Calculated properties

Within ωB97M-V/SMD//B3LYP-D4 with no outer waters, [Ag(C2H3O2)2]⁻ in aqueous solution (linear, singlet, ligand bound by 2 carboxyl O; ligand, in any protonation state: acetate) is found to have an Ag–O(carboxy) WBI of 0.23.